Calculated properties

Task: estimate the PBEsol result for polar orthorhombic (Pca21) HfO2 with Ca on 3.12% of the cation sites and compensating vacancies on 1.56% of the O sites ((001) film at -2% biaxial strain, one quasi-random Hf31CaO63 cell, single domain, axis 1 the long one and 3 along the polarization as counted from fluorite) (remark: not checked against measurements).
Answer: piezoelectric constant e33 -0.68 C/m², piezoelectric constant e31 -0.66 C/m², piezoelectric constant e32 -1.43 C/m², piezoelectric constant e15 0.00 C/m² and piezoelectric constant e24 0.76 C/m²

Q: What does LDA give for the polar Pca2₁ phase of HfO2 with 6.25 cat.% Nd and compensating vacancies on 1.56% of O sites ((111) film with εxx = εyy = 0% in the film plane, one quasirandom Hf30Nd2O63 supercell, monodomain, index 1 for the long axis, index 3 for the polarization direction relative to fluorite) (remark: not checked against measurements)?
A: The piezoelectric constant e33 is -1.51 C/m², the piezoelectric constant e31 is -1.17 C/m², the piezoelectric constant e32 is -1.39 C/m², the piezoelectric constant e15 is -0.15 C/m² and the piezoelectric constant e24 is 0.68 C/m².

Task: estimate the HSE06 result for AlN (wurtzite), Mg content 16.7% and Hf content 16.7% of cation sites (cell and ions relaxed to zero stress, one Al32Mg8Hf8N48 SQS cell, single ferroelectric domain) (remark: not checked against measurements).
Answer: piezoelectric constant e33 2.39 C/m², piezoelectric constant e31 -0.67 C/m², piezoelectric constant e15 -0.28 C/m² and piezoelectric constant e31,f of a clamped film -1.95 C/m²

Q: What does r2SCAN give for gallium-doped wurtzite Al0.67Sc0.33N (8.33% of cation sites) ((0001) film, +1% biaxial strain, one Al28Sc16Ga4N48 SQS, single-domain) (remark: not checked against measurements)?
A: The piezoelectric constant e33 is 2.72 C/m², the piezoelectric constant e31 is -0.67 C/m², the piezoelectric constant e15 is -0.17 C/m² and the piezoelectric constant e31,f of a clamped film is -2.50 C/m².

Task: estimate the r²SCAN+rVV10 result for lutetium-doped wurtzite GaN (33.3% of cation sites) ((0001) film, +1% biaxial strain, one Ga32Lu16N48 SQS, single-domain) (remark: not checked against measurements).
Answer: piezoelectric constant e33 2.05 C/m², piezoelectric constant e31 -0.56 C/m², piezoelectric constant e15 -0.23 C/m² and piezoelectric constant e31,f of a clamped film -1.72 C/m²

Q: What does HSE06 give for wurtzite Al0.75Sc0.25N with Mg on 18.8% of the cation sites and compensating vacancies on 6.25% of the N sites (stress-free, one quasi-random Al27Sc12Mg9N45 cell, single domain) (remark: not checked against measurements)?
A: The piezoelectric constant e33 is 3.29 C/m², the piezoelectric constant e31 is -0.68 C/m², the piezoelectric constant e15 is -0.19 C/m² and the piezoelectric constant e31,f of a clamped film is -4.43 C/m².

Q: What does HSE06 give for gadolinium- and gallium-doped Pca2_1 Hf0.5Zr0.5O2 with the two dopants on 6.25% and 6.25% of the cation sites respectively and 3.12% of the O sites vacant for charge compensation (zero stress, single Hf14Zr14Gd2Ga2O62 SQS, single domain, axis 1 ∥ long axis, axis 3 ∥ P (fluorite reference)) (remark: not checked against measurements)?
A: The piezoelectric constant e33 is -1.33 C/m², the piezoelectric constant e31 is -1.39 C/m², the piezoelectric constant e32 is -1.26 C/m², the piezoelectric constant e15 is -0.09 C/m² and the piezoelectric constant e24 is 0.55 C/m².

Q: What does r²SCAN+rVV10 give for GaN (wurtzite), Zn content 25% and Nb content 12.5% of cation sites (cell and ions relaxed to zero stress, one Ga30Zn12Nb6N48 SQS cell, single ferroelectric domain) (remark: not checked against measurements)?
A: The piezoelectric constant e33 is 1.08 C/m², the piezoelectric constant e31 is -0.39 C/m², the piezoelectric constant e15 is -0.22 C/m² and the piezoelectric constant e31,f of a clamped film is -0.78 C/m².

Q: What does HSE06 give for B-substituted wurtzite AlN (8.33% of all cation sites) with substitution limited to every second c-plane cation layer (no external stress, supercell composition Al44B4N48, one polar domain) (remark: not checked against measurements)?
A: The piezoelectric constant e33 is 1.50 C/m², the piezoelectric constant e31 is -0.56 C/m², the piezoelectric constant e15 is -0.23 C/m² and the piezoelectric constant e31,f of a clamped film is -1.00 C/m².

Q: What does r2SCAN give for Y,V-codoped polar orthorhombic ZrO2 (Pca2₁) with 9.38% Y and 9.38% V on the cation sites (zero stress, single Zr26Y3V3O64 SQS, single domain, axis 1 ∥ long axis, axis 3 ∥ P (fluorite reference)) (remark: not checked against measurements; the polar phase is strongly distorted; functionals disagree widely)?
A: The piezoelectric constant e33 is -1.39 C/m².

Task: estimate the PBEsol result for aluminum- and gadolinium-doped Pca2_1 ZrO2 with the two dopants on 3.12% and 3.12% of the cation sites respectively and 1.56% of the O sites vacant for charge compensation (zero stress, single Zr30AlGdO63 SQS, single domain, axis 1 ∥ long axis, axis 3 ∥ P (fluorite reference)) (remark: not checked against measurements).
Answer: piezoelectric constant e33 -1.59 C/m², piezoelectric constant e31 -1.56 C/m², piezoelectric constant e32 -1.70 C/m², piezoelectric constant e15 -0.19 C/m² and piezoelectric constant e24 0.86 C/m²

Q: What does PBEsol give for AlN (wurtzite), Sr content 12.5% and Ge content 12.5% of cation sites (cell and ions relaxed to zero stress, one Al36Sr6Ge6N48 SQS cell, single ferroelectric domain) (remark: not checked against measurements)?
A: The piezoelectric constant e33 is 1.23 C/m², the piezoelectric constant e31 is -0.46 C/m², the piezoelectric constant e15 is -0.40 C/m² and the piezoelectric constant e31,f of a clamped film is -0.87 C/m².

Task: estimate the PBEsol result for aluminum- and scandium-doped Pca2_1 HfO2 with the two dopants on 6.25% and 6.25% of the cation sites respectively and 3.12% of the O sites vacant for charge compensation (zero stress, single Hf28Al2Sc2O62 SQS, single domain, axis 1 ∥ long axis, axis 3 ∥ P (fluorite reference)) (remark: not checked against measurements; functionals disagree widely).
Answer: piezoelectric constant e33 0.59 C/m²

Q: What does r2SCAN give for GaN (wurtzite), Ca content 16.7% and Hf content 16.7% of cation sites ((0001) film, -2% biaxial strain, one Ga32Ca8Hf8N48 SQS, single-domain) (remark: not checked against measurements)?
A: The piezoelectric constant e33 is 0.79 C/m², the piezoelectric constant e31 is -0.67 C/m², the piezoelectric constant e15 is -0.42 C/m² and the piezoelectric constant e31,f of a clamped film is -1.02 C/m².

Q: What does r²SCAN+rVV10 give for the polar o-phase of Hf0.5Zr0.5O2 (Pca2_1) with Si substituting 3.12% of the cations and 1.56% of the O sites left vacant without charge compensation (zero stress, single Zr16Hf15SiO63 SQS, single domain, axis 1 ∥ long axis, axis 3 ∥ P (fluorite reference)) (remark: not checked against measurements)?
A: The piezoelectric constant e33 is -1.25 C/m², the piezoelectric constant e31 is -1.51 C/m², the piezoelectric constant e32 is -1.60 C/m², the piezoelectric constant e15 is -0.21 C/m² and the piezoelectric constant e24 is 0.68 C/m².

Task: estimate the r2SCAN result for ZnO (wurtzite), Na content 8.33% and Al content 8.33% of cation sites (cell and ions relaxed to zero stress, one Zn40Na4Al4O48 SQS cell, single ferroelectric domain) (remark: not checked against measurements).
Answer: piezoelectric constant e33 1.24 C/m², piezoelectric constant e31 -0.54 C/m², piezoelectric constant e15 -0.45 C/m² and piezoelectric constant e31,f of a clamped film -1.20 C/m²

Task: estimate the r2SCAN result for AlN (wurtzite), Ca content 16.7% and Si content 16.7% of cation sites ((0001) film, +2% biaxial strain, one Al32Ca8Si8N48 SQS, single-domain) (remark: not checked against measurements).
Answer: piezoelectric constant e33 1.38 C/m², piezoelectric constant e31 -0.38 C/m², piezoelectric constant e15 -0.18 C/m² and piezoelectric constant e31,f of a clamped film -0.88 C/m²

Q: What does HSE06 give for polar Pca2₁ Hf0.5Zr0.5O2 with cation-site Nb and anion-site N fractions of 6.25% and 3.12% respectively (zero stress, single Hf15Zr15Nb2O62N2 SQS, single domain, axis 1 ∥ long axis, axis 3 ∥ P (fluorite reference)) (remark: not checked against measurements)?
A: The piezoelectric constant e33 is -1.43 C/m², the piezoelectric constant e31 is -2.43 C/m², the piezoelectric constant e32 is -1.87 C/m², the piezoelectric constant e15 is -0.43 C/m² and the piezoelectric constant e24 is 0.69 C/m².

Q: What does r²SCAN+rVV10 give for wurtzite Zn0.67Mg0.33O with S on 4.17% of the anion sites (stress-free, one quasi-random Zn32Mg16O46S2 cell, single domain) (remark: not checked against measurements)?
A: The piezoelectric constant e33 is 1.45 C/m², the piezoelectric constant e31 is -0.64 C/m², the piezoelectric constant e15 is -0.47 C/m² and the piezoelectric constant e31,f of a clamped film is -1.44 C/m².

Task: estimate the r2SCAN result for lutetium-doped wurtzite Ga0.75Sc0.25N (12.5% of cation sites) (cell and ions relaxed to zero stress, one Ga30Sc12Lu6N48 SQS cell, single ferroelectric domain) (remark: not checked against measurements).
Answer: piezoelectric constant e33 2.10 C/m², piezoelectric constant e31 -0.59 C/m², piezoelectric constant e15 -0.21 C/m² and piezoelectric constant e31,f of a clamped film -1.86 C/m²

Q: What does LDA give for wurtzite GaN with B on 16.7% of the cation sites ((0001) film at -3% biaxial strain, one quasi-random Ga40B8N48 cell, single domain) (remark: not checked against measurements)?
A: The piezoelectric constant e33 is -0.22 C/m², the piezoelectric constant e31 is -0.76 C/m², the piezoelectric constant e15 is -0.46 C/m² and the piezoelectric constant e31,f of a clamped film is -0.70 C/m².

Task: estimate the PBEsol result for tin-doped wurtzite ZnO (4.17% of the cation sites) with 4.17% compensating cation vacancies (cell and ions relaxed to zero stress, one Zn44Sn2O48 SQS cell, single ferroelectric domain) (remark: not checked against measurements; the gap is narrow, which makes responses unsure).
Answer: piezoelectric constant e33 2.04 C/m², piezoelectric constant e31 -0.43 C/m², piezoelectric constant e15 -0.43 C/m² and piezoelectric constant e31,f of a clamped film -1.60 C/m²

Task: estimate the r2SCAN result for Ge,Ti-codoped polar orthorhombic ZrO2 (Pca2₁) with 3.12% Ge and 3.12% Ti on the cation sites (zero stress, single Zr30GeTiO64 SQS, single domain, axis 1 ∥ long axis, axis 3 ∥ P (fluorite reference)) (remark: not checked against measurements).
Answer: piezoelectric constant e33 -1.79 C/m², piezoelectric constant e31 -2.81 C/m², piezoelectric constant e32 -2.25 C/m², piezoelectric constant e15 -0.50 C/m² and piezoelectric constant e24 0.92 C/m²

Q: What does HSE06 give for polar orthorhombic (Pca21) Hf0.25Zr0.75O2 with Ba on 6.25% of the cation sites and compensating vacancies on 3.12% of the O sites (stress-free, one quasi-random Zr23Hf7Ba2O62 cell, single domain, axis 1 the long one and 3 along the polarization as counted from fluorite) (remark: not checked against measurements)?
A: The piezoelectric constant e33 is -1.46 C/m², the piezoelectric constant e31 is -1.94 C/m², the piezoelectric constant e32 is -2.19 C/m², the piezoelectric constant e15 is -0.57 C/m² and the piezoelectric constant e24 is 0.37 C/m².